First-principles data

[DFT (r2SCAN)] Fe on Ga's site with added H near the interface of Si3N4 on the polar faces of GaN, 3.2 Å into the GaN from interface 1, the Ga face, (0001), of GaN against Si3N4 (remark: one site in one model; one charge is only metastable; its depth differs with its charge; not checked against measurements): defect transition level (0/-1) above EV of GaN = 3.11 eV